Simulation summary

Compound, Method, Remark, Barrier to cross the sheet from its most stable binding site [eV]
"one Ga atom on a perfect, vacancy-free 1T-PtSe2 ML sheet (freestanding)", rev-vdW-DF2 on r2SCAN+rVV10 geometries, not checked against measurements, 2.32
single Ga atom on freestanding monolayer 1H-MoS2 with one Mo and three adjacent S atoms removed from the upper face, RPBE on r2SCAN+rVV10 geometries, not checked against measurements; leaving the opening costs more, 0.60
one Mg atom on free-standing pristine monolayer GaSe, HSE06+rVV10 on r2SCAN+rVV10 geometries, not checked against measurements, 1.92
single Mn atom on freestanding h-BN monolayer with a 21.8° tilt grain boundary of pentagon-heptagon (5-7) pairs containing N-N bonds, HSE06+rVV10 on r2SCAN+rVV10 geometries, not checked against measurements, 1.87
single Ru atom on free-standing monolayer 1H-MoSe2 with one Se of the top layer substituted by O, rev-vdW-DF2 on r2SCAN+rVV10 geometries, not checked against measurements; assumes that the spin changes freely, 1.40
single Cr atom on freestanding GaSe monolayer with one Se vacancy in the top Se layer, HSE06+rVV10 on r2SCAN+rVV10 geometries, "not checked against measurements; the highest hop lies on one face, not in the crossing; leaving the opening costs more", 1.62
"1T-SnS2 monolayer, free-standing, with adjacent upper-face and lower-face S vacancies at minimum separation and one Mn atom", RPBE on r2SCAN+rVV10 geometries, not checked against measurements; a lower state that displaces an atom of the sheet isn't counted, 1.53
one Y atom on free-standing pristine monolayer 1T-PtSe2, r2SCAN+rVV10, not checked against measurements; may not be converged, 2.35
one Sc atom on free-standing monolayer GaS with one S vacancy in the upper face, rev-vdW-DF2 on r2SCAN+rVV10 geometries, not checked against measurements; leaving the opening costs more, 2.16
"one Mo atom on free-standing monolayer h-BN with a 21.8° tilt boundary of pentagons and heptagons, with N-N bonds", r2SCAN+rVV10, "not checked against measurements; the highest hop lies on one face, not in the crossing", 2.33
"single Mg atom on a pristine 2D InSe sheet, one monolayer thick and freestanding", r2SCAN+rVV10, not checked against measurements; may not be converged, 1.55
one Co adatom on freestanding perfect 1H-WSe2 monolayer with the in-plane lattice expanded by 6% biaxially, RPBE on r2SCAN+rVV10 geometries, not checked against measurements; may not be converged; assumes that the spin changes freely, 1.06
"one Ir atom on a perfect, vacancy-free 1T-PtS2 ML sheet (freestanding)", rev-vdW-DF2 on r2SCAN+rVV10 geometries, not checked against measurements, 3.00
one Ir adatom on freestanding perfect 1H-WSe2 monolayer with the in-plane lattice expanded by 6% biaxially, RPBE on r2SCAN+rVV10 geometries, not checked against measurements, 1.47
"one W atom on suspended single-layer 1H-MoSe2 with two adjacent Se2 double vacancies, each an empty column", HSE06+rVV10 on r2SCAN+rVV10 geometries, not checked against measurements; leaving the opening costs more; a lower state that displaces an atom of the sheet isn't counted, 1.03
one Mo adatom on freestanding perfect 1H-MoS2 monolayer with the in-plane lattice expanded by 4% biaxially, rev-vdW-DF2 on r2SCAN+rVV10 geometries, not checked against measurements; may not be converged; assumes that the spin changes freely, 1.63
"one Y atom on a perfect, vacancy-free 1T-SnS2 ML sheet (freestanding)", RPBE on r2SCAN+rVV10 geometries, not checked against measurements; a lower path may be missing, 3.48
single Ti atom on free-standing monolayer 1H-MoTe2 with one Te of the top layer substituted by O, RPBE on r2SCAN+rVV10 geometries, not checked against measurements; assumes that the spin changes freely, 3.58